[ωB97M-V//r²SCAN+rVV10] alpha-AlF₃(112̄0), reaction Al* + 3 F* + PMe3(g) → Al vacancy + AlF3(PMe3)(g) at a top Al atom (originally bonded to 5 F), 1.39 nm² supercell (remark: not checked against measurements): net reaction energy per atom removed = 2.53 eV
[ωB97M-V//r²SCAN+rVV10] amorphous Al₂O₃ with 7.2 F/nm², reaction Al* + 3 F* + SiH4(g) → Al vacancy + AlHF2(g) + SiH3F(g) at a top Al atom (originally bonded to 2 O and 2 F), 1.11 nm² supercell (remark: r2SCAN+rVV10 missed its lab check on which materials etch; one patch of a glass that a learned potential made; the surface is metastable, as it has a lower form): net reaction energy per atom removed = 3.56 eV
[RPBE//r²SCAN+rVV10] bulk ZrF4 (space group C2/c), etch reaction ZrF4(s) + 2 C2H6(g) → ZrF2(C2H5)2(g) + 2 HF(g) (remark: only r2SCAN+rVV10 has a lab check's verdict): net reaction energy per atom removed = 5.47 eV
[ωB97M-V//r²SCAN+rVV10] chlorinated monoclinic HfO2(-111), with 9.2 Cl per nm², reaction Hf* + 4 Cl* + 2 HI(g) → Hf vacancy + HfCl2I2(g) + 2 HCl(g) at a top Hf atom (originally bonded to 4 O and 3 Cl), 1.31 nm² cell (remark: r2SCAN+rVV10 missed its lab check on which materials etch; includes the strain of a crowded layer; may include a rearrangement of the surface): net reaction energy per atom removed = 2.08 eV
[rev-vdW-DF2//r²SCAN+rVV10] (1̄11) surface of β-ZrF₄, reaction Zr* + 4 F* + 2 pyridine(g) → Zr vacancy + ZrF4(py)2(g) (py = pyridine) at a top Zr atom (originally bonded to 6 F), 1.80 nm² supercell (remark: not checked against measurements): net reaction energy per atom removed = 0.12 eV